Calculated properties

| Formula | Space group | Method | Result |
|---|---|---|---|
| Zr$_{2}$Ni$_{2}$GaBi | I$\bar{4}$2d | DFT (r2SCAN) | Ni NQCC (absolute value) 16.2 MHz; position of the highest-frequency peak in the nickel NQR spectrum 9.24 MHz; V$_{zz}$(Ga) -1.68 ×10²¹ V/m²; quadrupole asymmetry parameter for gallium 0.00; Ga NQCC (absolute value) 6.96 MHz; position of the highest-frequency peak in the gallium NQR spectrum 3.48 MHz |
| Gd$_{3}$NbO$_{7}$ | Cmcm | r2SCAN shifted to the HSE06 gap | refractive index along the a axis at 589 nm 2.18; refractive index at 589 nm for light polarized along b 2.18; refractive index n$_{c}$ at 589 nm 2.14 |